tetragonal K2NaSbO4 (I-4, no. 82) was studied in HSE (remark: doubtful: it relaxed to a cell whose proportions differ from the given one's by over 8%), where its calculated smallest direct gap equals 4.496 eV.
Within r²SCAN, monoclinic Cd4Mg3ZnS2Te6 (Cm, no. 8) (+3% shear strain between [010] and [100]) is found to have a calculated smallest direct gap of 1.448 eV.
monoclinic Ga2F3 (C2/m, no. 12) was studied in HSE, where its calculated smallest direct gap equals 3.569 eV and its median energy of the optical transitions equals 6.374 eV.
Within HSE, GaAl4As4Sb (Imm2) (-0.75% biaxial strain in the (001) plane) is found to have a calculated smallest direct gap of 1.659 eV, an energy relative to the unstrained cell of 0.996 meV/atom and a mean in-plane stress, positive in tension of -0.854 GPa.